Calculated properties

## a-GaZnO (Ga:Zn = 1:2), O atom (bonded to 1 Ga and 3 Zn; 3.16 Å from the defect) at interstitial H (charge +1; as a hydroxyl; nearest metals Zn at 2.5 Å, Zn at 2.5 Å, Zn at 2.5 Å, Zn at 2.9 Å and Ga at 2.9 Å)
HSE06 on r²SCAN geometries results
remark: such values missed their lab check; a learned potential made the glass
quadrupole coupling C_Q of ¹⁷O: 2.24 MHz

## strontium–iridium neutral-atom pair in isolation, lowest-energy spin-unrestricted solution found
scalar-relativistic r²SCAN results
expectation value of S² (0.35 Å apart): 3.77
expectation value of S² (0.4 Å apart): 3.77
expectation value of S² (0.45 Å apart): 0.76
expectation value of S² (0.5 Å apart): 0.76
expectation value of S² (0.6 Å apart): 0.75
expectation value of S² (0.7 Å apart): 0.75

## α-cristobalite SiO2(101) with 4.9 single silanols per nm², reaction O-Hf(C5H5)(OH)2* + H2O → O-Hf(OH)3* + CpH (co-reactant's ligand exchange; following O-H* + HfCp(NMe2)3 → O-Hf(C5H5)(NMe2)2* + HNMe2 and then O-Hf(C5H5)(NMe2)2* + H2O → O-Hf(C5H5)(NMe2)(OH)* + HNMe2 and then O-Hf(C5H5)(NMe2)(OH)* + H2O → O-Hf(C5H5)(OH)2* + HNMe2; the grafted Hf is bonded to one O of the surface), 1.63 nm² cell
transition-state theory on ωB97M-V//r²SCAN+rVV10 results
remark: r2SCAN+rVV10 missed its lab check on barriers; a higher saddle may lie on the way
log10 of the rate of crossing the barrier in s⁻¹ (from the gas at 1 Torr, per free site, 100 °C): -6.9
log10 of the rate of crossing the barrier in s⁻¹ (from the gas at 1 Torr, per free site, 200 °C): -5.0
log10 of the rate of crossing the barrier in s⁻¹ (from the gas at 1 Torr, per free site, 300 °C): -3.7
log10 of the rate of crossing the barrier in s⁻¹ (from the gas at 1 Torr, per free site, 400 °C): -2.8
log10 of the rate constant of crossing the barrier in s⁻¹ (from the adsorbed state, 100 °C): -4.4
log10 of the rate constant of crossing the barrier in s⁻¹ (from the adsorbed state, 200 °C): -0.7

## bare Ir(111), reaction NH3 → NH2* + H* (dissociative adsorption), 1.02 nm² cell
rev-vdW-DF2//r²SCAN+rVV10 results
remark: r2SCAN+rVV10 missed its lab check on barriers
activation barrier (from the adsorbed state): 1.34 eV
transition-state energy (relative to the separated reactants): 0.11 eV
reverse barrier: 0.91 eV

## monoclinic hafnium(IV) oxide, Cu_Hf defect, charge -1, spin 1, about C1 symmetry, nucleus: O with 3 Hf at 2.13 to 2.22 Å and 1 Cu at 2.15 Å, 2.15 Å from the atom with the most spin
r²SCAN on HSE06 geometries results
remark: the ground state is unsure
quadrupole coupling eQVzz/h of ¹⁷O: -2.13 MHz
net spin on the atom (in its Voronoi cell): 0.112 electrons

## a-GaZnO (Ga:Zn = 1:1), H atom (neighbours Ga at 1.70 Å (which has 3 O), Ga at 1.73 Å (3 O); nearest O at 2.66 and 2.69 Å) at an O vacancy holding one H (charge 0; as H on metal; the missing O was bonded to 2 Ga and 1 Zn; nearest metals Ga at 1.8 Å, Ga at 2.0 Å, Zn at 2.4 Å, Ga at 3.6 Å and Ga at 3.7 Å)
HSE06 on r²SCAN geometries results
remark: a learned potential made the glass; this form is never the stable one in HSE06
net s spin on the atom (in its PAW sphere): 0.017 electrons

## C at the asymmetric 86° grain boundary (8 -9 1 5)/(4 -3 -1 -15) in hcp Ru, lowest arrangement found, 1.93 solute atoms per nm²
r2SCAN results
remark: not checked against measurements
segregation energy from its most stable site in bulk Ru (negative if bound) (mean per solute atom): -1.55 eV

## W at the coincidence interface of Mo(110) with N-terminated WC-type TaN(0001), one solute atom per 1.05 nm², matched at 15:14 surface cells, rotated by 0.4°, TaN strained by 1.4% and -0.7%
r2SCAN results
remark: this method missed its lab check; an idealized interface, with no sites tried inside the TaN; may not be fully relaxed; the fracture surfaces are metastable
Rice-Wang change in the work of separation per solute atom (negative if embrittling) (solute on the Mo fracture surface): 0.01 eV
change in the work of separation per area (solute on the Mo fracture surface): 0.00 J/m²

## wurtzite ZnO (P63mc), interstitial Ag
HSE06 results
distance from the Ag atom to its nearest neighbour, O (charge +1): 2.11 Å

## low-density non-crystalline InGaZnO₄ (mass density 4.75 g/cm³), Zn atom (bonded to 4 O; 2.71 Å from the defect) at interstitial H (charge -1; as a hydroxyl; nearest metals In at 2.6 Å, Zn at 2.7 Å, In at 2.7 Å, Ga at 3.0 Å and Ga at 3.1 Å)
LAK on r²SCAN geometries results
remark: such values missed their lab check; a learned potential made the glass; metals trap two of the electrons, and in HSE06 such forms are almost never as stable as charge +1
quadrupole coupling C_Q of ⁶⁷Zn: 44.0 MHz

## gaseous triisopropoxyborane (B(OiPr)3), B atom (bonded to 3 O), one molecule in free space
HSE06 ΔSCF on r²SCAN+rVV10 geometries results
core-level B 1s binding energy (from the vacuum level, calibrated to one measured line): 197.32 eV
core-level B 1s binding-energy shift (relative to B bonded to 3 Cl in gaseous BCl3): -2.66 eV

## LaF₃ (0001), reaction La* + 3 F* + 3 CH3COOH(g) → La vacancy + La(CH3COO)3(g) + 3 HF(g) at a top La atom (originally bonded to 9 F), 1.33 nm² surface cell
r²SCAN+rVV10 results
remark: this method missed its lab check on which materials etch
overall reaction energy per atom removed: 6.02 eV

## Si0.5Ge0.5(100)-(2×1), with one H on each dimer atom, C atom (in C9H24HfN3; bonded to 2 H, N and C; one of 3 alike) of the adsorbed product of the step Si-H* + Hf(NEtMe)4 → Si-Hf(NEtMe)3* + HNEtMe, coverage 0.82 per nm²
PBEsol ΔSCF on r²SCAN+rVV10 geometries results
remark: not checked against measurements; one random arrangement of the alloy; the product may have lower forms
core-level C 1s binding-energy shift (relative to C bonded to 2 H, N and C in gaseous Hf(NEtMe)4): -0.01 eV

## gaseous ScCl2(SMe)⁻, doublet, anion of: dichloro(methanethiolato)scandium
ωB97X-D3(BJ) results
shortest Sc-Cl distance (center to ligand): 2.397 Å
longest Sc-Cl distance (center to ligand): 2.409 Å
Sc-S distance: 2.475 Å
Cl-Sc-Cl angle: 122 degrees
Cl-Sc-S angle: 119 degrees

## amorphous In-Zn oxide (In:Zn = 1:1), O atom (of those within 4 Å) whose 1s level changes most at an O vacancy (charge 0)
HSE06 on r²SCAN geometries results
remark: such values missed their lab check; a learned potential made the glass; some sites may ionize in a larger cell; some sites aren't minima in HSE06; some sites include a lasting rearrangement of the glass
size of the quadrupole coupling C_Q of ¹⁷O (mean over 15 sites): 2.65 MHz
size of the quadrupole coupling C_Q of ¹⁷O (lowest of 15 sites): 1.26 MHz
size of the quadrupole coupling C_Q of ¹⁷O (highest of 15 sites): 3.80 MHz
scatter (1σ) of the size of the quadrupole coupling C_Q of ¹⁷O (over 15 sites): 0.79 MHz
size of the quadrupole coupling C_Q of ¹⁷O (mean over the 5 sites where it's bonded to 2 In and 2 Zn): 2.92 MHz
size of the quadrupole coupling C_Q of ¹⁷O (mean over the 5 sites where it's bonded to 1 In and 3 Zn): 2.11 MHz

## dysprosium sesquioxide (Ia3̄, cubic), B_O defect
HSE06 results
remark: a charge may not be stable; a further charge may be stable
lowest stable charge: -3 e

## aqueous conversion of [VOCl(H2O)4]⁺ (distorted octahedral, doublet) to [VOCl(H2O)3]⁺ (square pyramidal, doublet), liquid water as the balancing species
r²SCAN-D4/SMD//B3LYP-D4 with no outer waters results
remark: not checked against measurements
standard Gibbs energy change at 25 °C: 12.9 kJ/mol

## amorphous In-Ga-Zn oxide (In:Ga:Zn = 1:1:2), Zn atom (with a share of the trapped electrons; neighbours O at 2.00, 2.18 and 2.19 Å; nearest metal In at 2.56 Å; 1.62 Å from the defect) at an O vacancy holding one H (charge -1; as H on metal; the missing O was bonded to 1 In and 2 Zn; nearest metals Zn at 1.6 Å, Zn at 1.9 Å, In at 2.0 Å, Zn at 3.0 Å and Zn at 3.1 Å)
r2SCAN results
remark: not checked against measurements; a learned potential made the glass; it may ionize in a larger cell; metals trap two of the electrons, and in HSE06 such forms are almost never as stable as charge +1; without the cell's charged background, about 0.2 eV higher per unit of positive charge; with the core hole its sign may differ
initial-state Zn 1s binding-energy shift (relative to its element's mean in the defect-free film): 0.65 eV
initial-state Zn 1s binding-energy shift (relative to the same atom without the defect): 0.54 eV

## pristine Ag(111), ordered monolayer of the thiol C12H10S (R-SH → RS* + ½ H2, R = biphenyl-4-yl), areal density 3.97 nm⁻², 2-molecule supercell
BEEF-vdW on rev-vdW-DF2 geometries results
remark: this kind of calculation missed its lab check; without the metal adatoms that real thiolates bind; such changes were mostly too negative
change in work function on coating: -0.40 eV

## amorphous InGaZnO_x (In/Ga/Zn molar ratio 3/1/2), O atom (bonded to 3 In and 1 Ga at 1.97 to 2.18 Å), no defects, quench #6
LAK on r²SCAN geometries results
remark: such values missed their lab check; a learned potential made the glass
quadrupole coupling C_Q of ¹⁷O: -1.38 MHz

## amorphous InGaZnO_x (In/Ga/Zn molar ratio 5/1/3), In atom (bonded to 6 O; 3.17 Å from the defect) at interstitial H (charge -1; as a hydroxyl; nearest metals Zn at 2.6 Å, In at 2.6 Å, Zn at 3.0 Å, In at 3.0 Å and In at 3.2 Å)
r2SCAN results
remark: such values missed their lab check, which had only other elements; a learned potential made the glass; it may ionize in a larger cell; metals trap two of the electrons, and in HSE06 such forms are almost never as stable as charge +1; includes a lasting rearrangement of the glass
quadrupole coupling C_Q of ¹¹⁵In: 180 MHz
field-gradient asymmetry η: 0.74

## amorphous Si3N4 with 4.3 NH2 and 4.3 NH per nm² versus amorphous SiO2 with 4.1 OH per nm², initial uptake of bis(2,4-dimethylpentadienyl)ruthenium with no inhibitor, precursor at 10 Pa
transition-state theory on rev-vdW-DF2//r²SCAN+rVV10 (no better than guessing on published processes) results
remark: this method missed its lab check on sticking probabilities; first steps on ideal surfaces, not a film's selectivity; one patch of a glass that a learned potential made; the slab has a lower form; this approach missed its lab check on selectivity; uptake on SiO2 is rough
log10 of the uptake rate on Si3N4 over that on SiO2 (150 °C): -3.5
log10 of the uptake rate on Si3N4 over that on SiO2 (250 °C): -1.9
log10 of the uptake rate on Si3N4 over that on SiO2 (350 °C): -1.3

## reactant complex (RC) for the ligand-exchange reaction Al(CH₃)₂Cl + Al(C₂H₅)₃ → Al(C₂H₅)(CH₃)₂ + Al(C₂H₅)₂Cl in the gas phase, singlet state
PBE0-D3(BJ)//ωB97X-D3(BJ) results
remark: not checked against measurements
enthalpy at 298 K relative to the separated reactants: -98.6 kJ/mol

## N vacancy with added O near the interface of SiO2 on the polar faces of GaN, 1.3 Å inside GaN from interface 1, SiO₂/GaN on the (0001) Ga face
HISS results
remark: one site in one model; the defect moves or rebonds away from this site; includes a wider rearrangement of the stack; its rebonding leaves an atom further out short of a bond; not checked against measurements
binding energy (positive if bound) relative to a free O atom (Fermi level at the VBM of GaN): 2.58 eV
binding energy (positive if bound) relative to a free O atom (Fermi level at mid-gap of GaN): 6.64 eV